inward diffusion of S at the Mo(111) surface, 1.9 S atoms/nm², from its most stable site on the surface to that 2.15 to 4.3 Å deep
functional: RPBE + harmonic transition-state theory on rescaled rev-vdW-DF2 geometries and vibrations
remark: not checked against measurements; the saddle leads to a state with a displaced host atom
log₁₀[k(200 °C)/s⁻¹]: -57.0
log₁₀[k(300 °C)/s⁻¹]: -44.9
log₁₀[k(400 °C)/s⁻¹]: -36.4

Zr₂Al₂O₇ glass, reaction Zr-O + H2 → Zr-H + H-O of one molecule with one Zr-O bond, at one representative 2.17 Å Zr–O bond, attacked Zr coordinated by 7 O, leaving O by 1 Al and 2 Zr at 97° and 107° to that bond
functional: transition-state theory on r2SCAN+rVV10
remark: not checked against measurements; a learned potential made the glass; other bonds change too; may be several orders of magnitude too high; the search is unsure in glasses with a metal; rough, as the saddle's unstable mode wasn't resolved; the attacked bond doesn't fully break; no tunnelling or back reaction
common logarithm of the rate constant in s⁻¹ at T = 25 °C, given a molecule neighboring the bond: -16.7
log₁₀ of the pseudo-first-order rate constant per bond in s⁻¹, in equilibrium with gas at 1 bar and 25 °C: -34.1

outward diffusion of F at the W(100) surface, 1.2 F atoms/nm², from its most stable site 2.15 to 4.3 Å deep to that up to 2.15 Å deep
functional: RPBE + harmonic transition-state theory on rescaled rev-vdW-DF2 geometries and vibrations
remark: not checked against measurements
log₁₀[k(200 °C)/s⁻¹]: 12.5
log₁₀[k(300 °C)/s⁻¹]: 12.6
log₁₀[k(400 °C)/s⁻¹]: 12.6

H out-diffusion at Si-terminated ZrSi₂(021), axes c < a < b, 1.6 H atoms/nm², from its most stable site 2.58 to 5.16 Å deep to that up to 2.58 Å deep, no tunneling
functional: r2SCAN+rVV10 + harmonic transition-state theory on rescaled rev-vdW-DF2 geometries and vibrations
remark: not checked against measurements
log₁₀[k(200 °C)/s⁻¹]: 10.6
log₁₀[k(300 °C)/s⁻¹]: 11.0
log₁₀[k(400 °C)/s⁻¹]: 11.4

amorphous H₁₂Si₁₀₈ (a-Si:H, 10 at.% H), reaction Si-H + CH3OH → Si-OCH3 + H2 of one molecule with one Si-H bond, Si–H bond of 1.49 Å selected to give a low product energy, with 1 H and 3 Si around the attacked Si and 1 Si on the leaving H
functional: transition-state theory on r2SCAN+rVV10
remark: not checked against measurements; a learned potential made the glass; may be several orders of magnitude too high; no tunnelling or back reaction
common logarithm of the rate constant in s⁻¹ at T = 25 °C, given a molecule neighboring the bond: -8.5

ZnSnO₃ glass, reaction Sn-O + H2 → Sn-H + H-O of one molecule with one Sn-O bond, scission of one typical 2.09 Å bond, first shell of attacked Sn: 6 O, of departing O: 2 Sn + 1 Zn, O-centered angles involving this bond 98° and 108°
functional: transition-state theory on r2SCAN+rVV10
remark: not checked against measurements; a learned potential made the glass; other bonds change too; the search is unsure in glasses with a metal; reducing the cations instead may be far more favourable; no tunnelling or back reaction
common logarithm of the rate constant in s⁻¹ at T = 400 °C, given a molecule neighboring the bond: 3.4
log₁₀ of the pseudo-first-order rate constant per bond in s⁻¹, in equilibrium with gas at 1 bar and 400 °C: -9.7
common logarithm of the rate constant in s⁻¹ at T = 900 °C, given a molecule neighboring the bond: 7.4
log₁₀ of the pseudo-first-order rate constant per bond in s⁻¹, in equilibrium with gas at 1 bar and 900 °C: -2.7

SrTiO₃ glass, reaction Sr-O + H2 → Sr-H + H-O of one molecule with one Sr-O bond, a single bond of length 2.54 Å selected for low TS energy, target Sr bound to 7 O, departing O bound to 1 Ti plus 3 Sr at 100°, 104° and 146° from the bond
functional: transition-state theory on r2SCAN+rVV10
remark: not checked against measurements; a learned potential made the glass; other bonds change too; may be several orders of magnitude too high; the search is unsure in glasses with a metal; reducing the cations instead may be far more favourable; includes the molecule's move from another atom, where it may react more easily; the attacked bond doesn't fully break; no tunnelling or back reaction
common logarithm of the rate constant in s⁻¹ at T = 25 °C, given a molecule neighboring the bond: 9.7

H out-diffusion at Sc-terminated ScSi(010), axes c < a < b, the most weakly bound atom of an adsorbed layer of 10.3 H atoms/nm² (6 per cell), with the others left on the surface, from its most stable site up to 2.15 Å deep to that on the surface, no tunneling
functional: RPBE + harmonic transition-state theory on rescaled rev-vdW-DF2 geometries and vibrations
remark: not checked against measurements
log₁₀[k(200 °C)/s⁻¹]: 8.8
log₁₀[k(300 °C)/s⁻¹]: 9.6
log₁₀[k(400 °C)/s⁻¹]: 10.1